First-principles data

Compound; Symmetry; Case; Theory; Surface energy σ [J/m^2]
GaNb4S8; F-43m; (110) surface, ending in 2 S over Nb; r2SCAN; 0.69